Computed values

r2SCAN gives LaPt4Ag in F-43m a lattice constant a of 7.637 Å, a density of 15.32 g/cm³ and a mean distance to the nearest neighbour of 2.845 Å. r2SCAN predicts that SrPdF6 in R-3m has a lattice constant a of 7.225 Å, a lattice constant c of 6.933 Å, a density of 4.896 g/cm³ and a mean distance to the nearest neighbour of 2.012 Å.